{"formula": "CaTeO3", "sg": "P21/c", "xc": "r²SCAN", "elastic tensor component C11 [GPa]": 29.6, "elastic tensor component C12 [GPa]": 16.1, "elastic tensor component C13 [GPa]": 14.8, "elastic tensor component C22 [GPa]": 98.9, "elastic tensor component C23 [GPa]": 17.8, "elastic tensor component C33 [GPa]": 75.2}
{"formula": "Br2PbY2", "sg": "R-3m, no. 166", "xc": "r2SCAN+rVV10", "energy spacing of the two uppermost valence bands [eV]": 0.00}
{"formula": "KTe5TiU", "sg": "Pmma, no. 51", "xc": "r2SCAN+rVV10", "V/N [Å^3/atom]": 32.2}
{"formula": "Al2GaSc", "sg": "P4/mmm, no. 123", "xc": "r²SCAN", "interband ε2 at 0.5 eV": 6.5, "interband ε2 at 0.75 eV": 9.8, "interband ε2 at 1 eV": 14, "interband ε2 at 1.25 eV": 15, "interband ε2 at 1.5 eV": 21, "interband ε2 at 2 eV": 40}
{"formula": "Au3GaLa2Zn4", "sg": "P-4m2, no. 115", "xc": "r²SCAN", "calculated energy gap including spin-orbit interaction [eV]": 0.00}
{"formula": "LaPt2Zn3", "sg": "P6/mmm, no. 191", "xc": "r²SCAN", "absorption cross section per unit volume of a small sphere in water from 400 to 700 nm [μm²/μm³]": 26, "absorption cross section per unit volume of a small sphere in water from 700 to 1350 nm [μm²/μm³]": 4.3}
{"formula": "Se8Ti5Tl", "sg": "C2/m, no. 12", "xc": "r²SCAN", "centroid of the occupied Se 4p PDOS (EF = 0) [eV]": -3.76}
{"formula": "MnN2Cl2", "sg": "C2/m", "xc": "r2SCAN+rVV10", "maximum local spin magnetic moment μ_spin within a sphere [Bohr magnetons]": 4.44}
{"formula": "Na2PbRh2O6", "sg": "C2/m", "xc": "r²SCAN", "per-atom electron population of the occupied O(2p) states": 4.9, "band center ε_2p − E_VBM of occupied O states [eV]": -3.75}
{"formula": "CuF8K2Pb", "sg": "P-1, no. 2", "xc": "r²SCAN", "effective electron mass at 10° to the ab-plane normal [m0]": 1.0, "conduction-band effective mass at 14° from the a axis [m0]": 2.2, "electron effective mass at 12° from the normal to the ac plane [m0]": 5.4}
{"formula": "Ce6Pd12In5", "sg": "P63/mcm", "xc": "r²SCAN", "V/N [Å^3/atom]": 20.8}
{"formula": "AgCrZrS4", "sg": "P2", "xc": "r²SCAN", "AFM ordering temperature (TN) [K]": 37, "TMF [K]": 101, "Weiss temperature [K]": 80, "spin wave (SW) bandwidth WSW [meV]": 27, "max. magnon speed [km/s]": 3.1, "lowest spin-wave speed c_min [km/s]": 0.31}